Computed values

[r²SCAN] Nb₁₆Sr₆NaCsO₃₂ (Pm, no. 6): density = 5.79 g/cm³, energy above the convex hull of competing phases = 24 meV/atom, E_coh = 6.48 eV atom⁻¹, DOS(EF) = 0.11 per eV per atom
[r²SCAN] Ca3Gd9Al13Si7O44N4 (C2): density = 5.42 g/cm³, energy above the convex hull of competing phases = 38 meV/atom
[r²SCAN+rVV10] VZr₆Br₁₁ (P1̄, no. 2): density = 4.71 g/cm³, energy above the convex hull of competing phases = 118 meV/atom, E_coh = 4.45 eV atom⁻¹
[r²SCAN] Ga₂BaSe₃S (Ama2, no. 40): density = 4.53 g/cm³, energy above the convex hull of competing phases = 2 meV/atom, E_coh = 3.92 eV atom⁻¹
[r²SCAN] Be₄RuNi₄Te (P4/nmm, no. 129): density = 7.02 g/cm³, energy above the convex hull of competing phases = 104 meV/atom, E_coh = 4.56 eV atom⁻¹, DOS(EF) = 0.51 per eV per atom
[r²SCAN] Al₂La (P6₃/mmc, no. 194): density = 4.74 g/cm³, energy above the convex hull of competing phases = 21 meV/atom, E_coh = 4.22 eV atom⁻¹, DOS(EF) = 0.74 per eV per atom [measured: Al2La (Fd-3m): density 4.74 g/cm³ (X-ray density)]
[r²SCAN] ScHf6Pt7Ge7 (Imm2): density = 12.24 g/cm³, energy above the convex hull of competing phases = 18 meV/atom, E_coh = 6.26 eV atom⁻¹, DOS(EF) = 0.26 per eV per atom
[r²SCAN] eulytite (Bi₄Si₃O₁₂): density = 6.74 g/cm³, energy above the convex hull of competing phases = -24 meV/atom, E_coh = 5.16 eV atom⁻¹ [measured: density 6.6 g/cm³ (eulytite, 298 K)]